Computed values

According to r2SCAN+rVV10, the reaction TaCl5 → TaCl4* + Cl* (dissociative adsorption) on bare Rh(111) (0.99 nm² cell) (remark: r2SCAN+rVV10's magnetism here may be an artefact) has a R(Ta-Cl) in the transition-state geometry, bond broken of 3.00 Å and a νi(TS), lower bound of 81 cm^-1.
At the r2SCAN+rVV10 level, the etch step *TaO + *Cl → TaOCl(g) (the Ta is an adatom, and takes Cl from the terrace) on Ta(110) + 4.9 Cl nm⁻² (terrace) (1.23 nm² cell) (remark: other bonds change too) shows a Ta-Cl separation at the saddle point (bond formed in the reaction) of 2.54 Å and an ω_imag at the TS, lower bound on its absolute value of 77 cm^-1.